Calculated properties

With transition-state theory on r²SCAN+rVV10 (no better than guessing on published processes), we obtain for the initial uptake of tricarbonyl(trimethylenemethane)ruthenium after the inhibitor acetic acid (100 Pa; a layer with a one-molecule gap in each cell wherever it stays) on adsorbate-free Ru(0001) versus β-phase Si3N4(0001) with coverages of 6.0 OH nm⁻² and 6.0 NH nm⁻² (precursor at 10 Pa) (remark: this method missed its lab check on sticking probabilities; first steps on ideal surfaces, not a film's selectivity; the slab has a lower form; this approach missed its lab check on selectivity; uptake on Ru(0001) is rough; uptake on hydroxylated Si3N4 may be too low) a log10 of the uptake rate on Ru(0001) over that on hydroxylated Si3N4 at 150 °C of -8.2 and a log10 of the uptake rate on Ru(0001) over that on hydroxylated Si3N4 at 250 °C of -5.8.